Computed values

## thermally activated atomic layer deposition of TiSi2 on (111)-oriented, silicon-terminated C54-TiSi2 via consecutive Ti(CH3)Cl3, Si2Cl6 and H2 exposures, doses: 10 Pa for 2 s then 100 Pa for 10 s then 100 Pa for 10 s, with 5 s purges
a mean-field microkinetic model on r2SCAN+rVV10//rev-vdW-DF2 (worse than guessing on published processes) results
remark: this model missed its lab check; the model has no sink for the precursor's carbon, so any that stays limits growth; saturation is unsure, as dense layers rebuild the surface; no growth of TiSi2, with solid TiC favoured; that may be false, as this functional puts deposition too far uphill; not yet steady; the outcome rests on a by-product's vapour pressure, which is very unsure
net areal density of Si atoms added per cycle at 200 °C: 0.00 atoms/nm²
net areal density of Ti atoms added per cycle at 200 °C: 0.00 atoms/nm²